Computed values

## amorphous SiO2 with a surface OH density of 4.1 nm⁻², band of the bend of OH bonded to Si (mixed with the antisymmetric Si-O stretch of OH bonded to Si; the 3rd highest in wavenumber of 3 such; one mode per cell) at the reacting site after the step (O)2Hf(NEtMe)2* + H2O → (O)2Hf(NEtMe)(OH)* + HNEtMe (earlier: Hf(NEtMe)4 binds at O-H and loses NEtMe as HNEtMe, then the grafted group loses NEtMe as HNEtMe to another O-H), lateral cell size 1.5 nm²
r2SCAN+rVV10 results
remark: such values missed their lab check in r2SCAN+rVV10; one small patch, and a learned potential made the glass; the product may have lower forms
harmonic wavenumber: 833 cm-1
harmonic wavenumber with D in place of H: 615 cm-1

## dicobalt hexacarbonyl tert-butylacetylene adsorbed on Ge(100)-(2×1), with one Cl on each dimer atom, intact molecule, surface coverage 0.78 nm^-2
r2SCAN+rVV10 results
remark: not checked against measurements
adsorption energy (negative if bound): -0.64 eV

## Si, substitutional Al atom complexed with a substitutional Al atom, spin state with total moment 1 μB for defect charge -1 and 0 μB for defect charge -2
HSE06 + one-dimensional multiphonon theory results
remark: the pair isn't bound at some charges; from an extrapolated curve; other routes probably dominate; such values missed their lab check badly, and real capture can be far faster
direct multiphonon capture cross-section at 300 K (hole capture at charge -2): 3e-24 cm²
direct multiphonon capture cross-section at 450 K (hole capture at charge -2): 7.8e-23 cm²
direct multiphonon capture coefficient at 300 K (hole capture at charge -2): 4.7e-17 cm³/s
activation energy of the capture cross-section near 300 K (hole capture at charge -2): 0.19 eV

## Al at the Σ9 (114)[1-10] symmetric tilt grain boundary in fcc Ir, solute concentration per unit boundary area: 0.8 nm⁻²
RPBE results
remark: the same calculation in r2SCAN missed its lab check; a lower structure may exist
segregation energy from its most stable site in bulk Ir (negative if bound) (most stable site): -0.36 eV

## amorphous multicomponent oxide with In, Ga and Zn cations in a mole ratio of 1:3:2, O atom (bonded to 1 In, 2 Ga and 1 Zn; 3.31 Å from the defect) at an O vacancy with one H 3.9 Å away (charge -1; as H on metal; the missing O was bonded to 2 Ga and 1 Zn; the metals nearest to the vacant site are Zn at 1.2 Å, Ga at 1.8 Å, Ga at 2.2 Å, Zn at 3.1 Å and Zn at 3.6 Å)
r2SCAN results
remark: not checked against measurements; a learned potential made the glass; metals trap two of the electrons, and in HSE06 such forms are almost never as stable as charge +1; includes a lasting rearrangement of the glass; without the cell's charged background, about 0.2 eV higher per unit of positive charge; with the core hole its sign may differ
initial-state O 1s binding-energy shift (relative to its element's mean in the defect-free film): 0.01 eV
initial-state O 1s binding-energy shift (relative to the same atom without the defect): -0.13 eV

## AlBr adsorbed on Al-terminated D023-ZrAl3(110)
detailed balance with unit sticking on r2SCAN+rVV10//rev-vdW-DF2 results
remark: the same calculation in rev-vdW-DF2 missed its lab check on binding energies; some starts fell apart, so it may be short-lived
log10 of the desorption rate constant in s⁻¹ (200 °C): -8.8
log10 of the desorption rate constant in s⁻¹ (300 °C): -4.5
log10 of the desorption rate constant in s⁻¹ (400 °C): -1.5

## bixbyite Y2O3, O self-interstitial, M_tot = 0 μ_B at q = 0, M_tot = 1 μ_B at q = -1, metastable state at q = 0
r2SCAN results
remark: one charge is never the lowest (negative U)
mass-weighted displacement ΔQ between the charge states (0/-1): 5.75 amu^½ Å
largest displacement of an atom between the charge states (0/-1): 1.12 Å

## ML MoS2, one impact of a neutral 25 eV Xe atom, incident along the normal, aimed at a point 0.1 Å from the highest Mo atom, on a line that passes 1.77 Å from S at the top and 1.80 Å from S at the top, slab at 0 K, at the moment of the greatest force on the projectile
RPBE on r2SCAN geometries results
remark: not checked against measurements; one trajectory, not a mean
potential energy (relative to the slab at rest and the projectile far away): 11.20 eV

## the aqueous reaction SiF(SiH3)3 + HOCl → HCl + SiF(SiH3)2(OSiH3), undissociated molecules at 1 mol/L in pure water, no explicit solvent
PBE0-D3(BJ)/SMD//B3LYP-D4 results
remark: checked against only a few measurements
Gibbs energy of reaction at 25 °C: -406.9 kJ/mol

## C (Fd-3m), Co on C's site, charge -2, 3 unpaired electrons
PBEsol (partly with r2SCAN force constants) + T-matrix results
remark: not checked against measurements; leaves out scattering by the defect's spin or reorientation; from a small supercell, whose images affect the defect strongly
lowest resonant phonon-scattering frequency (sharp or broad, from the scattering phase shifts): 7.9 THz

## clean Ru(0001), Cr atom (bonded to 6 C, and to 3 Ru of the surface) of intact adsorbed Cr(CO)6, surface coverage 0.99 nm⁻²
PBEsol ΔSCF on r2SCAN+rVV10 geometries results
remark: not checked against measurements; at best metastable, as a reacted form is lower; less sure for a transition metal in a compound
core-level Cr 2p3/2 binding-energy shift (relative to Cr bonded to 6 C in gaseous Cr(CO)6, after adding the adsorbate-free surface's work function): -2.19 eV

## amorphous In-Zn-O with In:Zn = 1:1, O atom (bonded to 2 In and 2 Zn; 3.11 Å from the defect) at an O vacancy holding one H (charge +1; as H on metal; the missing O was bonded to 1 In and 2 Zn; nearest metals Zn at 1.7 Å, Zn at 1.9 Å, In at 2.2 Å, Zn at 3.3 Å and Zn at 3.5 Å)
HSE06 on r2SCAN geometries results
remark: such values missed their lab check; a learned potential made the glass
quadrupole coupling C_Q of ¹⁷O: 1.25 MHz

## m-phase HfO2(010) film between TiN(001) contacts, added F atom (bonded to 5 Ti at 2.27 to 2.34 Å; in the electrode's outer plane) at F on N's site (in the electrode's outer plane) in a stack
r2SCAN results
remark: one small model of the interface; the stack has a lower, rebuilt form
Bader charge of F (ground state): -0.87 e

## Hf(NEtMe)4 adsorbed on fluorinated bixbyite In2O3(111), with 3.4 bridging F per nm², intact molecule, surface coverage 0.56 nm^-2
r2SCAN+rVV10 results
remark: not checked against measurements; a bond of the surface opens
adsorption energy (negative if bound): -2.92 eV

## amorphous In-Ga-Zn oxide (In:Ga:Zn = 1:1:4), Zn atom (bonded to 4 O; 3.80 Å from the defect) at an O vacancy with one H 3.8 Å away (charge -1; as H on metal; the missing O was bonded to 1 In, 1 Ga and 2 Zn; the metals nearest to the vacant site are Zn at 1.6 Å, In at 1.6 Å, Zn at 2.1 Å, Zn at 2.4 Å and Ga at 2.9 Å)
HSE06 on r2SCAN geometries results
remark: such values missed their lab check; a learned potential made the glass; it may ionize in a larger cell; metals trap two of the electrons, and in HSE06 such forms are almost never as stable as charge +1
quadrupole coupling C_Q of ⁶⁷Zn: 19.6 MHz

## chlorinated m-HfO2(-111) with 2.3 terminal Cl and 6.9 bridging Cl per nm², recoil ejection of O from the surface, single trajectory, 11.75 eV given to the O 2.20 Å lower than the top atom of the slab (3 O-Hf bonds to the surface), directed 25° off the outward normal along a random unobstructed azimuth, 1.31 nm² lateral cell, 0 K
r2SCAN molecular dynamics results
kinetic energy of the O along the normal (at 5.37 fs): 8.54 eV
kinetic energy of the O along the normal (at 10.55 fs): 5.53 eV
kinetic energy of the O along the normal (at 17.28 fs): 2.93 eV
kinetic energy of the O along the normal (at 27.72 fs): 1.52 eV
kinetic energy of the O along the normal (at 42.41 fs): 0.98 eV
kinetic energy of the O along the normal (at 54.99 fs): 0.90 eV